Simulation summary

gaseous CuF2, name: copper difluoride; G0W0@ωB97X-D3(BJ)//ωB97X-D3(BJ) (remark: not checked against measurements); binding energy of occupied level 1 counted down from the HOMO, degenerate levels counted once 13.4 eV; binding energy of occupied level 2 counted down from the HOMO, degenerate levels counted once 14.3 eV; binding energy of occupied level 3 counted down from the HOMO, degenerate levels counted once 14.5 eV; binding energy of occupied level 4 counted down from the HOMO, degenerate levels counted once 15.0 eV; binding energy of occupied level 5 counted down from the HOMO, degenerate levels counted once 15.5 eV; binding energy of occupied level 6 counted down from the HOMO, degenerate levels counted once 16.3 eV
gaseous HfF, name: hafnium monofluoride; G0W0@ωB97X-D3(BJ)//ωB97X-D3(BJ) (remark: not checked against measurements); binding energy of occupied level 1 counted down from the HOMO, degenerate levels counted once 6.9 eV; binding energy of occupied level 2 counted down from the HOMO, degenerate levels counted once 7.2 eV; binding energy of occupied level 3 counted down from the HOMO, degenerate levels counted once 7.8 eV; binding energy of occupied level 4 counted down from the HOMO, degenerate levels counted once 15.1 eV; binding energy of occupied level 5 counted down from the HOMO, degenerate levels counted once 15.7 eV; binding energy of occupied level 6 counted down from the HOMO, degenerate levels counted once 35.4 eV
gaseous C2H3F, name: fluoroethylene; G0W0@ωB97X-D3(BJ)//ωB97X-D3(BJ); binding energy of occupied level 1 counted down from the HOMO, degenerate levels counted once 10.6 eV; binding energy of occupied level 2 counted down from the HOMO, degenerate levels counted once 14.0 eV; binding energy of occupied level 3 counted down from the HOMO, degenerate levels counted once 14.9 eV; binding energy of occupied level 4 counted down from the HOMO, degenerate levels counted once 16.5 eV; binding energy of occupied level 5 counted down from the HOMO, degenerate levels counted once 17.0 eV; binding energy of occupied level 6 counted down from the HOMO, degenerate levels counted once 18.4 eV
gaseous HfEt, name: ethylhafnium; G0W0@ωB97X-D3(BJ)//ωB97X-D3(BJ) (remark: not checked against measurements); binding energy of occupied level 1 counted down from the HOMO, degenerate levels counted once 6.1 eV; binding energy of occupied level 2 counted down from the HOMO, degenerate levels counted once 6.3 eV; binding energy of occupied level 3 counted down from the HOMO, degenerate levels counted once 7.0 eV; binding energy of occupied level 4 counted down from the HOMO, degenerate levels counted once 9.5 eV; binding energy of occupied level 5 counted down from the HOMO, degenerate levels counted once 12.6 eV; binding energy of occupied level 6 counted down from the HOMO, degenerate levels counted once 12.9 eV
gaseous WO2(NH2), name: amidodioxotungsten; G0W0@ωB97X-D3(BJ)//ωB97X-D3(BJ) (remark: not checked against measurements); binding energy of occupied level 1 counted down from the HOMO, degenerate levels counted once 9.2 eV; binding energy of occupied level 2 counted down from the HOMO, degenerate levels counted once 11.2 eV; binding energy of occupied level 3 counted down from the HOMO, degenerate levels counted once 11.4 eV; binding energy of occupied level 4 counted down from the HOMO, degenerate levels counted once 11.9 eV; binding energy of occupied level 5 counted down from the HOMO, degenerate levels counted once 12.7 eV; binding energy of occupied level 6 counted down from the HOMO, degenerate levels counted once 13.1 eV
gaseous InH2Br, name: bromodihydridoindium; G0W0@ωB97X-D3(BJ)//ωB97X-D3(BJ); binding energy of occupied level 1 counted down from the HOMO, degenerate levels counted once 10.2 eV
gaseous TaCl4(dmp), name: tetrachloro(3-dimethylaminopropyl)tantalum; G0W0@ωB97X-D3(BJ)//ωB97X-D3(BJ) (remark: not checked against measurements); binding energy of occupied level 1 counted down from the HOMO, degenerate levels counted once 9.6 eV; binding energy of occupied level 2 counted down from the HOMO, degenerate levels counted once 10.7 eV; binding energy of occupied level 3 counted down from the HOMO, degenerate levels counted once 10.9 eV; binding energy of occupied level 4 counted down from the HOMO, degenerate levels counted once 10.9 eV; binding energy of occupied level 5 counted down from the HOMO, degenerate levels counted once 11.2 eV; binding energy of occupied level 6 counted down from the HOMO, degenerate levels counted once 11.6 eV
gaseous ZnCl(NEt2), name: chloro(diethylamido)zinc; G0W0@ωB97X-D3(BJ)//ωB97X-D3(BJ); binding energy of occupied level 1 counted down from the HOMO, degenerate levels counted once 8.2 eV
gaseous GaH(OH), name: hydrido(hydroxo)gallium; G0W0@ωB97X-D3(BJ)//ωB97X-D3(BJ) (remark: not checked against measurements); binding energy of occupied level 1 counted down from the HOMO, degenerate levels counted once 8.3 eV; binding energy of occupied level 2 counted down from the HOMO, degenerate levels counted once 11.7 eV; binding energy of occupied level 3 counted down from the HOMO, degenerate levels counted once 11.7 eV; binding energy of occupied level 4 counted down from the HOMO, degenerate levels counted once 12.5 eV; binding energy of occupied level 5 counted down from the HOMO, degenerate levels counted once 13.2 eV; binding energy of occupied level 6 counted down from the HOMO, degenerate levels counted once 14.0 eV
gaseous AlCl(NiPr2), name: chloro(diisopropylamido)aluminium; G0W0@ωB97X-D3(BJ)//ωB97X-D3(BJ) (remark: not checked against measurements); binding energy of occupied level 1 counted down from the HOMO, degenerate levels counted once 8.2 eV; binding energy of occupied level 2 counted down from the HOMO, degenerate levels counted once 8.6 eV; binding energy of occupied level 3 counted down from the HOMO, degenerate levels counted once 11.1 eV; binding energy of occupied level 4 counted down from the HOMO, degenerate levels counted once 11.7 eV; binding energy of occupied level 5 counted down from the HOMO, degenerate levels counted once 11.8 eV; binding energy of occupied level 6 counted down from the HOMO, degenerate levels counted once 12.1 eV
gaseous CHF2O, name: difluoromethoxy radical; G0W0@ωB97X-D3(BJ)//ωB97X-D3(BJ) (remark: not checked against measurements); binding energy of occupied level 1 counted down from the HOMO, degenerate levels counted once 13.5 eV; binding energy of occupied level 2 counted down from the HOMO, degenerate levels counted once 14.2 eV; binding energy of occupied level 3 counted down from the HOMO, degenerate levels counted once 14.6 eV; binding energy of occupied level 4 counted down from the HOMO, degenerate levels counted once 15.8 eV; binding energy of occupied level 5 counted down from the HOMO, degenerate levels counted once 15.8 eV; binding energy of occupied level 6 counted down from the HOMO, degenerate levels counted once 16.5 eV
gaseous SiH2(OEt)2, name: diethoxysilane; G0W0@ωB97X-D3(BJ)//ωB97X-D3(BJ); binding energy of occupied level 1 counted down from the HOMO, degenerate levels counted once 10.8 eV; binding energy of occupied level 2 counted down from the HOMO, degenerate levels counted once 11.1 eV; binding energy of occupied level 3 counted down from the HOMO, degenerate levels counted once 11.3 eV; binding energy of occupied level 4 counted down from the HOMO, degenerate levels counted once 12.1 eV; binding energy of occupied level 5 counted down from the HOMO, degenerate levels counted once 12.4 eV; binding energy of occupied level 6 counted down from the HOMO, degenerate levels counted once 13.3 eV
gaseous MnCl2, name: manganese dichloride; G0W0@ωB97X-D3(BJ)//ωB97X-D3(BJ) (remark: not checked against measurements); binding energy of occupied level 1 counted down from the HOMO, degenerate levels counted once 11.2 eV; binding energy of occupied level 2 counted down from the HOMO, degenerate levels counted once 11.8 eV; binding energy of occupied level 3 counted down from the HOMO, degenerate levels counted once 11.9 eV; binding energy of occupied level 4 counted down from the HOMO, degenerate levels counted once 12.0 eV; binding energy of occupied level 5 counted down from the HOMO, degenerate levels counted once 12.0 eV; binding energy of occupied level 6 counted down from the HOMO, degenerate levels counted once 12.4 eV
gaseous Al(vinyl)Cl2, name: dichloro(vinyl)aluminium; G0W0@ωB97X-D3(BJ)//ωB97X-D3(BJ); binding energy of occupied level 1 counted down from the HOMO, degenerate levels counted once 10.9 eV
gaseous HfCl4(PH3), name: tetrachloro(phosphine)hafnium; G0W0@ωB97X-D3(BJ)//ωB97X-D3(BJ) (remark: not checked against measurements); binding energy of occupied level 1 counted down from the HOMO, degenerate levels counted once 10.8 eV; binding energy of occupied level 2 counted down from the HOMO, degenerate levels counted once 11.4 eV; binding energy of occupied level 3 counted down from the HOMO, degenerate levels counted once 11.8 eV; binding energy of occupied level 4 counted down from the HOMO, degenerate levels counted once 12.4 eV; binding energy of occupied level 5 counted down from the HOMO, degenerate levels counted once 12.6 eV; binding energy of occupied level 6 counted down from the HOMO, degenerate levels counted once 12.7 eV
gaseous Ga(OiPr)2, name: diisopropoxogallium; G0W0@ωB97X-D3(BJ)//ωB97X-D3(BJ) (remark: not checked against measurements); binding energy of occupied level 1 counted down from the HOMO, degenerate levels counted once 8.0 eV; binding energy of occupied level 2 counted down from the HOMO, degenerate levels counted once 9.8 eV; binding energy of occupied level 3 counted down from the HOMO, degenerate levels counted once 10.1 eV; binding energy of occupied level 4 counted down from the HOMO, degenerate levels counted once 10.4 eV; binding energy of occupied level 5 counted down from the HOMO, degenerate levels counted once 10.8 eV; binding energy of occupied level 6 counted down from the HOMO, degenerate levels counted once 11.6 eV
gaseous Rh(dmae), name: (2-dimethylaminoethoxo)rhodium; G0W0@ωB97X-D3(BJ)//ωB97X-D3(BJ) (remark: not checked against measurements; a ground state's spin is unsure; spin-contaminated); binding energy of occupied level 1 counted down from the HOMO, degenerate levels counted once 6.6 eV; binding energy of occupied level 2 counted down from the HOMO, degenerate levels counted once 6.7 eV; binding energy of occupied level 3 counted down from the HOMO, degenerate levels counted once 7.2 eV; binding energy of occupied level 4 counted down from the HOMO, degenerate levels counted once 7.7 eV; binding energy of occupied level 5 counted down from the HOMO, degenerate levels counted once 9.2 eV; binding energy of occupied level 6 counted down from the HOMO, degenerate levels counted once 9.7 eV
gaseous In(acac), name: (acetylacetonato)indium; G0W0@ωB97X-D3(BJ)//ωB97X-D3(BJ); binding energy of occupied level 1 counted down from the HOMO, degenerate levels counted once 8.6 eV
gaseous Cu(acac)2, name: bis(acetylacetonato)copper; G0W0@ωB97X-D3(BJ)//ωB97X-D3(BJ) (remark: not checked against measurements); binding energy of occupied level 1 counted down from the HOMO, degenerate levels counted once 8.4 eV; binding energy of occupied level 2 counted down from the HOMO, degenerate levels counted once 8.6 eV; binding energy of occupied level 3 counted down from the HOMO, degenerate levels counted once 8.7 eV; binding energy of occupied level 4 counted down from the HOMO, degenerate levels counted once 9.5 eV; binding energy of occupied level 5 counted down from the HOMO, degenerate levels counted once 9.9 eV; binding energy of occupied level 6 counted down from the HOMO, degenerate levels counted once 10.2 eV
gaseous AlCl(NMe3), name: chloro(trimethylamine)aluminium; G0W0@ωB97X-D3(BJ)//ωB97X-D3(BJ); binding energy of occupied level 1 counted down from the HOMO, degenerate levels counted once 7.4 eV
gaseous GaMe(OtBu), name: (tert-butoxo)(methyl)gallium; G0W0@ωB97X-D3(BJ)//ωB97X-D3(BJ) (remark: not checked against measurements); binding energy of occupied level 1 counted down from the HOMO, degenerate levels counted once 7.5 eV; binding energy of occupied level 2 counted down from the HOMO, degenerate levels counted once 9.9 eV; binding energy of occupied level 3 counted down from the HOMO, degenerate levels counted once 10.5 eV; binding energy of occupied level 4 counted down from the HOMO, degenerate levels counted once 11.3 eV; binding energy of occupied level 5 counted down from the HOMO, degenerate levels counted once 11.9 eV; binding energy of occupied level 6 counted down from the HOMO, degenerate levels counted once 12.3 eV
gaseous Ta(O)Me3, name: trimethyloxotantalum; G0W0@ωB97X-D3(BJ)//ωB97X-D3(BJ) (remark: not checked against measurements); binding energy of occupied level 1 counted down from the HOMO, degenerate levels counted once 10.4 eV; binding energy of occupied level 2 counted down from the HOMO, degenerate levels counted once 11.5 eV; binding energy of occupied level 3 counted down from the HOMO, degenerate levels counted once 11.7 eV; binding energy of occupied level 4 counted down from the HOMO, degenerate levels counted once 11.8 eV; binding energy of occupied level 5 counted down from the HOMO, degenerate levels counted once 13.9 eV; binding energy of occupied level 6 counted down from the HOMO, degenerate levels counted once 14.3 eV
gaseous Y(NH2)(NEtMe)2, name: amidobis(ethylmethylamido)yttrium; G0W0@ωB97X-D3(BJ)//ωB97X-D3(BJ) (remark: not checked against measurements); binding energy of occupied level 1 counted down from the HOMO, degenerate levels counted once 7.6 eV; binding energy of occupied level 2 counted down from the HOMO, degenerate levels counted once 7.8 eV; binding energy of occupied level 3 counted down from the HOMO, degenerate levels counted once 8.7 eV; binding energy of occupied level 4 counted down from the HOMO, degenerate levels counted once 10.1 eV; binding energy of occupied level 5 counted down from the HOMO, degenerate levels counted once 10.3 eV; binding energy of occupied level 6 counted down from the HOMO, degenerate levels counted once 11.5 eV
gaseous HfF4(OH2), name: aquatetrafluorohafnium; G0W0@ωB97X-D3(BJ)//ωB97X-D3(BJ) (remark: not checked against measurements); binding energy of occupied level 1 counted down from the HOMO, degenerate levels counted once 14.4 eV; binding energy of occupied level 2 counted down from the HOMO, degenerate levels counted once 14.8 eV; binding energy of occupied level 3 counted down from the HOMO, degenerate levels counted once 15.4 eV; binding energy of occupied level 4 counted down from the HOMO, degenerate levels counted once 15.9 eV; binding energy of occupied level 5 counted down from the HOMO, degenerate levels counted once 16.0 eV; binding energy of occupied level 6 counted down from the HOMO, degenerate levels counted once 17.8 eV